According to r²SCAN+rVV10, the reaction SiH3Cl → SiH3* + Cl* on amorphous HfO$_2$ film surface with an areal OH density of 6.7/nm² (1.19 nm² cell) (remark: one patch of a glass that a learned potential made) has a Si–O separation at the saddle point for the bond that forms of 1.73 Å, a Cl–Hf separation at the saddle point for the bond that forms of 4.45 Å, a Si–Cl separation at the saddle point for the bond that breaks of 3.01 Å, a lower bound on the saddle-point imaginary frequency of 57 cm⁻¹ and a zero-point correction to the TS energy referenced to the separated reactants of -0.01 eV.

According to r²SCAN+rVV10, the reaction C8H11O2Si* + H2O → C8H12O3Si + H* at a full inhibitor layer of trimethoxy(phenyl)silane (bound by SiPh(OMe)3 + H* → SiC8H11O2* + CH4O; 2.1 per nm²) on amorphous SiO$_2$ film surface with an areal OH density of 4.1/nm² (1.45 nm² cell) (remark: one patch of a glass that a learned potential made; the slab has a lower form) has a Si–O separation at the saddle point for the bond that forms of 1.77 Å, a H–O separation at the saddle point for the bond that forms of 1.36 Å, an O–H separation at the saddle point for the bond that breaks of 1.09 Å, a Si–O separation at the saddle point for the bond that breaks of 2.12 Å, a lower bound on the saddle-point imaginary frequency of 477 cm⁻¹ and a zero-point correction to the TS energy referenced to the separated reactants of 0.03 eV.